Simulation summary

| Formula | Symmetry | Theory | Result |
|---|---|---|---|
| Al3Li4Ge3O12Cl | P-43n | r2SCAN shifted to the HSE06 gap | refractive index at long wavelengths 1.58; electronic permittivity 2.49; refractive index at 589 nm 1.59; Abbe number 56; onset of direct absorption at 1 per μm 5.97 eV; calculated onset above band gap 0.03 eV |
| C2H10CrN2O4 | P212121 | r2SCAN+U+rVV10 shifted to the HSE06 gap | refractive index at long wavelengths 1.75; electronic permittivity 3.06; refractive index at 589 nm 1.79; birefringence at long wavelengths 0.015; birefringence at 589 nm 0.015; Abbe number 25 |
| HoHP4O12 | P21/c | r2SCAN shifted to the HSE06 gap | refractive index at long wavelengths 1.58; electronic permittivity 2.50; refractive index at 589 nm 1.59; birefringence at long wavelengths 0.012; birefringence at 589 nm 0.013; Abbe number 82 |
| triplite lithium copper fluorosulfate | - | r2SCAN shifted to the HSE06 gap | refractive index at long wavelengths 1.64; electronic permittivity 2.70; refractive index at 589 nm 1.67; birefringence at long wavelengths 0.150; birefringence at 589 nm 0.177; Abbe number 38 |
| TeS2O8 | C2/m | r2SCAN+rVV10 shifted to the HSE06 gap | refractive index at long wavelengths 1.96; electronic permittivity 3.84; refractive index at 589 nm 2.03; birefringence at long wavelengths 0.367; birefringence at 589 nm 0.405; Abbe number 16 |
| GaCdSbS | R3m | r2SCAN+rVV10 shifted to the HSE06 gap | refractive index at long wavelengths 2.95; electronic permittivity 8.69; refractive index at 589 nm 3.35; birefringence at long wavelengths 0.186; birefringence at 589 nm 0.199; onset of direct absorption at 1 per μm 1.70 eV |
| Tl2ThI4Br2 | C2/m | r2SCAN+rVV10 shifted to the HSE06 gap | refractive index at long wavelengths 2.15; electronic permittivity 4.63; refractive index at 589 nm 2.25; birefringence at long wavelengths 0.068; birefringence at 589 nm 0.084; Abbe number 15 |
| Cs2MnSiSe4 | Fddd | r2SCAN+rVV10 shifted to the HSE06 gap | refractive index at long wavelengths 2.06; electronic permittivity 4.23; refractive index at 589 nm 2.14; birefringence at long wavelengths 0.115; birefringence at 589 nm 0.134; Abbe number 18 |